(11-20)-oriented CdZnTe2 surface (P3m1, #156), 8.8 Å thick film by DFT (LDA) => surface energy σ 0.30 J/m²